DFT results

Compound	Space group	Case	Functional	Remark	Result	experiment
VWIrPt	#47	-	MS0	-	density of states within about 0.2 eV of the Fermi energy 0.468 states/eV per atom; mean Fermi velocity ⟨v_F⟩ 6.083 10⁵ m/s	-
Ag8Al	#139	+3% biaxial strain parallel to (110)	SevenNet-l3i5 (machine-learned potential)	-	V/N 17.9 Å³ per atom	-
BiSbSe2Te	#8	-	HSE06+D3(BJ)	-	ΔE_f -0.30 eV per atom	-
silver perrhenate	#82	-	PBEsol	-	incompressibility 3 GPa	AgReO4 (I41/a): bulk modulus 31 GPa
ordered Zn2Sn0.5Ge0.5O4	#216	-	PBEsol	without LO-TO splitting	highest Γ-point phonon frequency 717 1/cm	-
Mo4N3	I4/mmm	on the lattice of Nb4N3	PET-OMat-S (machine-learned potential)	without LO-TO splitting	highest Γ-point phonon frequency 506 1/cm	-
NbCuZn	#63	-	BEEF-vdW	-	V/N 15.0 Å³ per atom	-
SrMg5P4	#164	-	PBEsol	-	calculated bandgap 1.11 eV	-
Na3HF2	#71	ε_[001] = +0.8%, uniaxial	LDA	-	V/N 11.9 Å³ per atom	-
WRh7	#225	-	r²SCAN	-	density of states within about 0.2 eV of the Fermi energy 0.885 states/eV per atom	-
ordered CdSn0.5Si0.5As2	#82	-	SevenNet-l3i5 (machine-learned potential)	-	V/N 27.1 Å³ per atom	-
ordered Sn0.8Ge0.2Te	#79	-	HSE06	-	ΔE_f -0.22 eV per atom	-
barium yttrium oxide	#63	-	PBEsol	-	electron band mass 0.60 m_e	-
Mg2Pb2SnS5	#160	-	SOGGA	-	V/N 21.8 Å³ per atom	-
NaAlPoTe	#46	-	PBEsol	doubtful	static dielectric constant 17.5	-
BaCdGa2Al	#119	-	HSE06	without LO-TO splitting	highest Γ-point phonon frequency 225 1/cm	-